Calculated properties

formula; space group; system; theory; remark; result
wurtzite aluminium nitride; P6_3mc, hexagonal; vacancy–H defect pair (V_{Al}–H_{i}), lowest-energy configuration for each charge state; DD-r²SCAN; not checked against measurements; "relaxation volume for q = -1, E_F at the VBM 3.2 Å^3; ΔV_rel (q = -1, E_F = E_C) -3.8 Å^3; dE_f/dε_∥ ((001) biaxial strain, tension positive, charge state -1, E_F = E_VBM) -208 meV/%; strain derivative of the defect formation energy for uniaxial stress along [100] (tensile strain positive), charge state -1, E_F at the VBM, minimum over defect orientations -85 meV/%; strain coefficient of the formation energy (tension positive) for uniaxial loading along [100] with free lateral relaxation, most positive over orientations, charge -1, Fermi level at E_V -69 meV/%"
cubic indium(III) phosphide; F-43m, cubic; O–O defect pair (O_{P}–O_{P}), lowest-energy configuration for each charge state; hybrid DFT (HSE06); -; "relaxation volume for q = +2, E_F at the VBM -19.4 Å^3; ΔV_rel (q = +2, E_F = E_C) 8.9 Å^3; minimum dE_f/dε over defect orientations for biaxial tensile strain in the (001) plane, q = +2, E_F at the VBM 65 meV/%; maximum dE_f/dε over defect orientations for biaxial tensile strain in the (001) plane, q = +2, E_F at the VBM 85 meV/%; strain derivative of the defect formation energy for uniaxial stress along [110] (tensile strain positive), charge state +2, E_F at the VBM, minimum over defect orientations -26 meV/%; strain coefficient of the formation energy (tension positive) for uniaxial loading along [110] with free lateral relaxation, most positive over orientations, charge +2, Fermi level at E_V 90 meV/%"
InGaZnO4; P2/m; Ga on Zn's site next to N on O's site, with its cations ordered, in its lowest form at each charge; DD-r²SCAN; not checked against measurements; "V_rel (q = 0) -0.7 Å^3; slope of the defect formation energy versus biaxial strain in the (001) plane (tensile positive) for charge state 0 40 meV/%; slope of defect formation energy vs. axial tensile strain, uniaxial stress in the [100] direction, q = 0 14 meV/%"
Al3Zr (zirconium trialuminide); I4/mmm, tetragonal; Al vacancy (V_{Al}), D0_23 structure, Wyckoff multiplicity 4, site symmetry 4mm; DFT (r2SCAN); -; relaxation volume V_rel calculated with a supercell of 128 lattice sites -1.9 Å^3
Rh; Fm-3m; Cd on Rh's site; RPBE; the same calculation in PBEsol missed its lab check; "relaxation volume ΔV_rel 5.4 Å^3; biaxial strain coefficient of the formation energy, (111) plane, tensile strain positive -120 meV/%; ∂E_form/∂ε for [100] uniaxial loading with free lateral relaxation, tensile strain positive -32 meV/%"
CaF2; Fm-3m; Y on Ca's site, in its lowest form at each charge; DFT (r2SCAN); not checked against measurements; "relaxation volume for q = +1, E_F at the VBM 0.2 Å^3; ΔV_rel (q = +1, E_F = E_C) 10.9 Å^3; dE_f/dε_∥ ((001) biaxial strain, tension positive, charge state +1, E_F = E_VBM) -1 meV/%; dE^f/dε under [110] uniaxial tension, charge state +1, E_F = E_V 0 meV/%"
monoclinic zirconium oxide; P2_1/c, monoclinic; Zr-site Bi (Bi_{Zr}), lowest-energy configuration for each charge state; DFT (r2SCAN); not checked against measurements; "relaxation volume for q = +1, E_F at the VBM 2.2 Å^3; ΔV_rel (q = +1, E_F = E_C) 2.4 Å^3; dE_f/dε_∥ ((001) biaxial strain, tension positive, charge state +1, E_F = E_VBM) -7 meV/%; dE^f/dε under [100] uniaxial tension, charge state +1, E_F = E_V 26 meV/%"
CuAl; C2/m, monoclinic; Cu-site Ru (Ru_{Cu}), Cu 2a site, β = 125°; DFT (r2SCAN); -; "relaxation volume V_rel calculated with a supercell of 240 lattice sites 4.3 Å^3; separation between the defect atom and its nearest Al neighbour 2.47 angstrom; Bader charge of the Ru defect atom -3.02 e"
zinc-blende Si0.5Ge0.5; -; vacancy–H defect pair (V_{Si}–H_{i}), ordered alloy, lowest-energy configuration for each charge state; DFT (r2SCAN); "the spin is unsure; not checked against measurements"; "relaxation volume for q = -1, E_F at the VBM -6.1 Å^3; ΔV_rel (q = -1, E_F = E_C) -3.3 Å^3; dE_f/dε_∥ ((001) biaxial strain, tension positive, charge state -1, E_F = E_VBM) 42 meV/%; strain derivative of the defect formation energy for uniaxial stress along [110] (tensile strain positive), charge state -1, E_F at the VBM, minimum over defect orientations -4 meV/%; strain coefficient of the formation energy (tension positive) for uniaxial loading along [110] with free lateral relaxation, most positive over orientations, charge -1, Fermi level at E_V 44 meV/%"
Ti (titanium); P6_3/mmc, hexagonal; B hopping between interstitial positions, highest-energy transition state of (001) in-plane migration, B neighboring 6 Ti; DFT (r2SCAN); rough, from a coarse k-mesh; relaxation volume ΔV_rel 10.3 Å^3
CuAl2 (copper dialuminide); I4/mcm, tetragonal; Al-site Hf (Hf_{Al}); DFT (r2SCAN); -; "relaxation volume V_rel calculated with a supercell of 192 lattice sites 6.4 Å^3; separation between the defect atom and its nearest Cu neighbour 2.77 angstrom; displacement of the Hf defect atom from its site center 0.48 angstrom"
rock-salt titanium monocarbide; -; interstitial B (B_{i}), at the global minimum of its migration energy profile; DFT (r2SCAN); not checked against measurements; relaxation volume ΔV_rel 6.7 Å^3
fcc iridium; Fm-3m, cubic; substitutional Mg impurity (Mg_{Ir}); RPBE; the same calculation in PBEsol missed its lab check; "relaxation volume ΔV_rel 1.0 Å^3; biaxial strain coefficient of the formation energy, (111) plane, tensile strain positive -30 meV/%; ∂E_form/∂ε for [100] uniaxial loading with free lateral relaxation, tensile strain positive -9 meV/%"
alpha-quartz silicon dioxide; P3_221, trigonal; Si-site Y (Y_{Si}), lowest-energy configuration for each charge state; DFT (r2SCAN); not checked against measurements; "relaxation volume for q = -1, E_F at the VBM 30.5 Å^3; ΔV_rel (q = -1, E_F = E_C) 15.6 Å^3; dE_f/dε_∥ ((001) biaxial strain, tension positive, charge state -1, E_F = E_VBM) -135 meV/%; strain derivative of the defect formation energy for uniaxial stress along [100] (tensile strain positive), charge state -1, E_F at the VBM, minimum over defect orientations -98 meV/%; strain coefficient of the formation energy (tension positive) for uniaxial loading along [100] with free lateral relaxation, most positive over orientations, charge -1, Fermi level at E_V 26 meV/%"
rock-salt TiN; Fm-3m; Ir on Ti's site; RPBE; not checked against measurements; "relaxation volume ΔV_rel 2.3 Å^3; biaxial strain coefficient of the formation energy, (001) plane, tensile strain positive -59 meV/%; ∂E_form/∂ε for [100] uniaxial loading with free lateral relaxation, tensile strain positive -24 meV/%"
diamond cubic elemental silicon; -; F–O defect pair (F_{i}–O_{i}), lowest-energy configuration for each charge state; DFT (r2SCAN); -; "relaxation volume for q = +1, E_F at the VBM 21.3 Å^3; ΔV_rel (q = +1, E_F = E_C) 18.5 Å^3; minimum dE_f/dε over defect orientations for biaxial tensile strain in the (001) plane, q = +1, E_F at the VBM -167 meV/%; maximum dE_f/dε over defect orientations for biaxial tensile strain in the (001) plane, q = +1, E_F at the VBM -155 meV/%; strain derivative of the defect formation energy for uniaxial stress along [110] (tensile strain positive), charge state +1, E_F at the VBM, minimum over defect orientations -141 meV/%; strain coefficient of the formation energy (tension positive) for uniaxial loading along [110] with free lateral relaxation, most positive over orientations, charge +1, Fermi level at E_V -4 meV/%"